{"compound": "PtGe2", "space_group": "Fm-3m", "method": "r2SCAN+rVV10", "DOS within ~0.2 eV of EF [states/eV per atom]": 0.397, "average Fermi velocity [10⁵ m/s]": 7.592, "directionally averaged bare plasma frequency [eV]": 6.234, "mean ρ0 × λ over crystal directions [10⁻¹⁶ Ω m²]": 11.51}
{"compound": "orthorhombic aluminum tantalum oxide (AlTaO4)", "space_group": "Cmmm, no. 65", "method": "PBEsol", "highest phonon frequency at q = 0 for the cell used in the calculation [cm^-1]": 838.3}
{"compound": "rock-salt HfC", "space_group": "Fm-3m, no. 225", "system": "+1% biaxial strain parallel to (111)", "method": "HISS+SOC", "calculated E_gap [eV]": 0.00}
{"compound": "triclinic Sr6Al4As5P3", "space_group": "P1, no. 1", "method": "HISS", "remark": "doubtful: it includes the strain energy of another functional's geometry", "formation energy referenced to the C2/c phases of Sr3Al2P4 and Sr3Al2As4 [meV/atom]": -1.174}
{"compound": "tetragonal Co-Ni-Al compound Co2NiAl", "space_group": "P4/mmm, no. 123", "system": "under 6 GPa", "method": "HSE06", "average volume per atom [Å^3/atom]": 11.3}
{"compound": "monoclinic Na2HOCl", "space_group": "P2_1/m, no. 11", "method": "r2SCAN+D4", "mean high-frequency relative permittivity": 2.353, "n_avg (long-wavelength limit, mean over directions)": 1.534}
{"compound": "pyroxene-type BiGaO3", "system": "+1.5% biaxial strain parallel to (010)", "method": "r²SCAN", "d_max from Ga to its first coordination shell [Å]": 1.872, "relative change in the (010) interplanar spacing [%]": -1.281}
{"compound": "rhombohedral yttrium tungsten nitride (YWN3)", "space_group": "R3c, no. 161", "system": "under 5 GPa", "method": "LDA", "mean high-frequency relative permittivity": 13.03, "n_avg (long-wavelength limit, mean over directions)": 3.610}
{"compound": "tetragonal Zr-Zn-Ga compound Zr2ZnGa", "space_group": "P4/mmm, no. 123", "system": "using the Zr2ZnAl cell parameters", "method": "optB86b-vdW", "DOS within ~0.2 eV of EF [states/eV per atom]": 0.777, "average Fermi velocity [10⁵ m/s]": 3.427}
{"compound": "tetragonal lanthanum nickel oxide (La2NiO2)", "space_group": "I4/mmm, no. 139", "system": "using the La2NiN2 cell parameters", "method": "r²SCAN", "mean nearest-neighbour (NN) spacing [Å]": 2.105, "avg. 1NN shell distance (O site) [Å]": 1.882}
{"compound": "tetragonal indium gallium nitride (InGa4N5)", "space_group": "I-4m2, no. 119", "method": "PBEsol", "remark": "doubtful", "total (electronic + ionic) dielectric constant": 11.7}
{"compound": "tetragonal Ba-In-Ga compound BaInGa3", "space_group": "I-4m2, no. 119", "method": "PBEsol", "DOS within ~0.2 eV of EF [states/eV per atom]": 0.242}